At the RPBE//rev-vdW-DF2 level, the decomposition of adsorbed Ru(acac)3 to adsorbed Ru(acac)2 and adsorbed acetylacetonate on the ruthenium (0001) surface precovered with 13.2 aluminum atoms per square nanometer (1.59 nm² cell, acac: acetylacetonate) (remark: the surface itself rearranges; the search may have missed a lower arrangement of the layer; DFT didn't follow the whole path; the clean surface's value is doubtful) shows an energy of the transition state less that on the clean surface, both relative to the gas of 0.07 eV.
At the r2SCAN+rVV10//rev-vdW-DF2 level, the reaction N2H4* → 2 NH2* on Rh(111) precovered with 1.3 hfac per nm² (1.57 nm² cell, hfac: hexafluoroacetylacetonate) (remark: the same calculation in rev-vdW-DF2 missed its lab check on clean surfaces' barriers; the slab's lower magnetic state isn't used; the clean surface's cell may differ in width) shows an energy of the transition state less that on the clean surface, both relative to the gas of -0.38 eV.